{"formula": "Mg2Al2Te2Se3", "sg": "P-3m1", "xc": "r2SCAN+rVV10", "ΔEf [eV atom⁻¹]": -1.0}